| crystal | space group | theory | remark | highest phonon wavenumber at q = 0 (without LO–TO splitting) [cm^-1] |
|---|---|---|---|---|
| Sn$_{3}$Ge$_{2}$Si | I$\bar{4}$m2 | PET-OMat-S (machine-learned potential) | without LO-TO splitting | 320 |
| Ba3Mg2As4 | C2/m | SevenNet-l3i5 (machine-learned potential) | without LO-TO splitting | 223 |
| Ba2Cu2HfS5 | C2/m | GGA-PBEsol | without LO-TO splitting | 342 |
| La$_{4}$PdZn | P4/mcc | PET-OMAD-S (machine-learned potential) | without LO-TO splitting | 139 |